First-principles data

scalar-relativistic Hartree-Fock predicts that an isolated system of one neutral neon atom and one neutral iron atom (lowest state found, referenced to the free atoms) (remark: not checked against measurements) has an interaction energy (1 Å apart) of 48.75 eV, an interaction energy (1.1 Å apart) of 31.64 eV, an interaction energy (1.2 Å apart) of 19.88 eV, an interaction energy (1.3 Å apart) of 12.59 eV, an interaction energy (1.4 Å apart) of 8.115 eV and an interaction energy (1.5 Å apart) of 5.377 eV.
HSE06 ΔSCF on r²SCAN+rVV10 geometries predicts that a surface Al atom (bonded to 5 O; 1.5 Å below the adsorbate-free surface's top heavy atom) beside intact adsorbed SiHCl3 on bare α-Al2O3(0001) (coverage 0.73 per nm²) (remark: its lab check passed, but had no case like this; at best metastable, as a reacted form is lower; a bond of the surface opens) has a core-level Al 2p3/2 binding-energy shift (relative to the substrate's own line) of 0.24 eV.
ωB97M-V//ωB97X-D3(BJ) predicts that the gas-phase dissociative electron attachment e⁻ + SnFI2 → SnFI⁻ + I (remark: not checked against measurements) has a thermochemical threshold energy at 0 K of -0.81 eV.
r2SCAN gives P21/c Hf0.5Zr0.5O2 co-doped with 6.25% La and 6.25% Ga on the cation sublattice, charge-compensated by vacancies on 3.12% of O sites (unstressed, disorder represented by a single Hf14Zr14La2Ga2O62 quasirandom cell) (remark: not checked against measurements) an energy relative to the polar Pca21 phase of -29.3 meV per formula unit.
optB88-vdW//rev-vdW-DF2 predicts that SiBrCl2* dissociation into SiCl2* and Br* on the Si-terminated C49-TiSi2(021) surface (a < c < b) (remark: the same calculation in rev-vdW-DF2 missed its lab check) has an activation barrier from the adsorbed reactant of 0.52 eV.
r²SCAN ΔSCF on r²SCAN+rVV10 geometries gives a surface Ru atom (bonded to 9 Ru, and to Cl of the adsorbate; level with the adsorbate-free surface's top heavy atom; one of 11 alike) beside reacted SnCl4 (split into Sn (on Ru) and 4 × Cl (on Ru)) on pristine Ru(0001) (at a coverage of 0.99/nm²) (remark: its lab check passed, but had no case like this; other products may be lower) a core-level Ru 3d5/2 binding energy (from the Fermi level, calibrated to one measured line) of 279.74 eV, a core-level Ru 3d5/2 binding-energy shift (relative to the substrate's own line) of -0.25 eV, an initial-state part of the Ru 3d5/2 shift (relative to the substrate's own line) of -0.20 eV and a final-state (screening) part of the Ru 3d5/2 shift (relative to the substrate's own line) of -0.05 eV.
B2GP-PLYP-D3(BJ)//ωB97X-D3(BJ) gives the gas-phase ion-pair formation e⁻ + AlMe2(vinyl) → AlMe2⁺ + C2H3⁻ + e⁻ (remark: not checked against measurements) a thermochemical threshold energy at 0 K of 9.40 eV.
TASK on r²SCAN geometries predicts that germanium (space group Fd-3m) substitutionally doped with lead to 6.8×10²⁰ atoms/cm³ (1.56 atomic percent) (periodic dopants in charge state q = 0, undoped lattice parameters from r2SCAN, w/o SOC, CB edge taken as Ec(L)) (remark: not checked against measurements) has a dopant scattering potential for electrons (rms matrix element times cell volume, between states 0.96 Å⁻¹ apart and 0.02 eV from the band edge) of 38 eV Å³.
RPBE//rev-vdW-DF2 gives the reaction IrCl(CO)3(g) → Ir(s) + 1/2 Cl2(g) + 3 CO(g) (remark: this method missed its lab check, putting depositions too far uphill) an electronic reaction energy of 2.94 eV, a reaction free energy with each gas at 1 bar (200 °C) of 1.19 eV, a reaction free energy with each gas at 1 bar (300 °C) of 0.85 eV and a reaction free energy with each gas at 1 bar (400 °C) of 0.53 eV.
r²SCAN ΔSCF on HSE06 geometries gives an O atom (bonded to 3 Al at 1.80 to 1.89 Å; 2.6 Å from the defect's centre; 1.2 Å into the amorphous Al2O3 from the interface at the N face (000-1) of Al0.25Ga0.75N) at an O vacancy (charge +2; 2.9 Å into the amorphous Al2O3 from the interface at the N face (000-1) of Al0.25Ga0.75N) in a stack of Al0.25Ga0.75N(0001) with an overlayer of Al2O3 (remark: atoms' shifts narrowly missed their lab check; one small model of the interface; the glass has partly ordered; includes a wider rearrangement of the stack; atoms move off their sites) a core-level O 1s binding-energy shift (relative to the same atom without the defect) of 0.89 eV.
r²SCAN+rVV10 predicts that the band of the O-H stretch of OH bonded to Ge and Hf (one mode per cell) at the reacting site after the step O-H* + HfCl4 → O-HfCl3* + HCl on Ge(100)-(2×1), with one OH and one H on each dimer, and every OH on the same side of the row (1.3 nm² cell) (remark: the product may have lower forms) has a harmonic wavenumber of 3634 cm-1, an anharmonic wavenumber (Morse estimate) of 3438 cm-1 and a harmonic wavenumber with D in place of H of 2644 cm-1.
scalar-relativistic ωB97M-V gives an isolated pair of neutral Kr and Rb atoms (lowest electronic state found, relative to the separate atoms) (remark: not checked against measurements) an interaction energy (0.3 Å apart) of 8500.3 eV, an interaction energy (0.35 Å apart) of 5753.4 eV, an interaction energy (0.4 Å apart) of 3984.9 eV, an interaction energy (0.45 Å apart) of 2870.2 eV, an interaction energy (0.5 Å apart) of 2146.3 eV and an interaction energy (0.6 Å apart) of 1166.1 eV.
RPBE//rev-vdW-DF2 gives Al(N(CH3)2)Cl2 fragment on the aluminum/Ir-terminated IrAl(110) surface (remark: the same calculation in rev-vdW-DF2 missed its lab check) an adsorption energy (negative if bound) of -1.19 eV and a formation energy (against Al(s), CH4(g), NH3(g), HCl(g) and H2(g)) of -1.17 eV.
PBEsol + Kubo-Greenwood predicts that randomly placed Al vacancies in Al3Ti (I4/mmm) (D022 structure, 12.0 per 100 lattice sites, or 16% of the Al sites, atoms at rest, averaged over directions) (remark: not checked against measurements; the lattice partly rebuilt itself on relaxing; a cell changed shape, which a film might not allow; not fully relaxed) has a residual resistivity of 147 μΩ cm and a residual resistivity per defect concentration of 12 μΩ cm per % of sites.
HSE06 on r²SCAN+rVV10 geometries predicts that (La, Li) co-doped anatase TiO2 (1 La_Ti + 1 Li_i in 8 f.u.) (lowest in energy of the arrangements tried, cell shape and volume relaxed, space group P1) (remark: not checked against measurements) has a calculated band gap of 3.3 eV.
r²SCAN-D4//ωB97X-D3(BJ) gives the gas-phase EI fragmentation pathway IrF2(NH2) + e⁻ → IrF(NH2) + F⁺ + 2e⁻ (remark: not checked against measurements; a ground state's spin is unsure) a thermochemical threshold energy at 0 K of 21.44 eV.
r²SCAN-D4//PBE0-D3(BJ) gives the gas-phase reaction AlH2(iPr-amd) → AlH2(CH3) + CH3CH(CH3)NC(CH3)NCHCH3 (iPr-amd: N,N'-diisopropylacetamidinate) (remark: the same calculation in ωB97M-V missed its lab check on main-group barriers; the saddle lies below the separated products; a bond opens before this saddle, over an unknown barrier) an activation enthalpy at 298 K (one step) of 204.4 kJ/mol.
scalar-relativistic ωB97M-V predicts that an isolated system of one neutral calcium atom and one neutral barium atom (lowest state found, referenced to the free atoms) (remark: not checked against measurements) has an interaction energy (1.3 Å apart) of 65.52 eV, an interaction energy (1.4 Å apart) of 47.52 eV, an interaction energy (1.5 Å apart) of 34.48 eV, an interaction energy (1.6 Å apart) of 25.28 eV, an interaction energy (1.8 Å apart) of 13.72 eV and an interaction energy (2 Å apart) of 7.546 eV.
r2SCAN predicts that zinc-blende Al0.75Sc0.25N with charge-compensating vacancies on 4.17% of the cation sublattice and 4.17% of the N sublattice (unstressed, disorder represented by a single Al34Sc12N46 quasirandom cell) has a lattice constant a of 4.480 Å.
ωB97M-V//ωB97X-D3(BJ) gives gaseous Mo(EtCp)(CO) (name: carbonyl(ethylcyclopentadienyl)molybdenum) (remark: a ground state's spin is unsure; spin-contaminated) a change in the anion's energy on relaxing from the neutral's geometry of -0.05 eV.
PBEsol gives w-GaN:Yb with Yb at 4.17% of cation sites (unstressed single-domain crystal, disorder represented by a single Ga46Yb2N48 quasirandom cell) (remark: the same calculation in r2SCAN+rVV10 missed its lab check) a piezoelectric constant d33 of 3.4 pm/V, a piezoelectric constant d31 of -1.7 pm/V, a piezoelectric constant d15 of -3.5 pm/V and a piezoelectric constant d33,f of a clamped film (along c) of 2.40 pm/V.
HSE06-D3(BJ)//r²SCAN+rVV10 gives the reaction [C5H7O2]* + HfCp(NMe2)3 → NMe2* + [C5H7O2]Hf(C5H5)(NMe2)2 (HfCp(NMe2)3 = (cyclopentadienyl)tris(dimethylamido)hafnium) at a full inhibitor layer of acetylacetone (enol) (bound by Hacac + NH2* → C5H7O2* + NH3; 3.4 per nm²) on amorphous Si3N4, surface groups: 4.3 NH2/nm² + 4.3 NH/nm² (surface cell area 1.16 nm²) (remark: not checked against measurements; a structure isn't fully relaxed; from a constrained structure, not a true saddle; its edge-sharing tetrahedra may be unusually reactive; one patch of a glass that a learned potential made; other bonds change too; the slab has a lower form) a transition-state energy (relative to the separated reactants) of 4.83 eV and an activation barrier (from the adsorbed state) of 5.44 eV.
r²SCAN + Kubo-Greenwood on PBEsol geometries predicts that a random distribution of silicon vacancies in TiSi (Pnma) (Si-site fraction 6%, overall site fraction 3.1/100, no phonons, direction-averaged) (remark: not checked against measurements; may be somewhat high, as the method gives the perfect crystal a resistivity too; the host has few or slow carriers, so it may be off severalfold) has a residual resistivity of 140 μΩ cm and a residual resistivity per defect concentration of 45 μΩ cm per % of sites.
PBEsol on rescaled r²SCAN geometries predicts that a suspended (110)-oriented film, 2.29 nm in thickness, of Rh (Fm-3m) (17 ML thick) (remark: this method missed its lab check on elements' work functions) has a work function of 4.70 eV.